Simulation summary

With DFT-LDA, we obtain for Sr6Sb2AsBr3 (C2/m) (remark: doubtful: it includes the strain energy of another functional's geometry) a ΔH_mix relative to Sr2SbBr (R-3m) and Sr2AsBr (R-3m) of 3.798 meV/atom.